DFT results

methyl-functionalized amorphous SiO2 (model of SiOCH) with 2.8 Si-CH3/nm² and 1.4 OH/nm², reaction O-H* + Ru(tmm)(CO)3 → O-Ru(CO)3(tmm·H)* (Ru(tmm)(CO)3 = tricarbonyl(trimethylenemethane)ruthenium), 1.45 nm² cell, gas at 10 Pa
functional: transition-state theory on rev-vdW-DF2//r2SCAN+rVV10
remark: this method missed its lab check on sticking probabilities; one patch of a glass that a learned potential made; the saddle may be that of another motion; the slab may have a lower form
Arrhenius activation energy E_a with the adsorbed state as initial state, T = 250 °C: 0.99 eV
common logarithm of the forward reaction rate coefficient (per second, from the adsorbed state) at 250 °C: 3.4
log10 k_r (reverse reaction, k_r in s⁻¹) at 250 °C: 2.4
log10 of the forward turnover frequency in s⁻¹ at 250 °C, neglecting the reverse reaction: -5.7